DFT results

* MgPd2 in No. 227: MS0 enthalpy of formation -0.47 eV atom⁻¹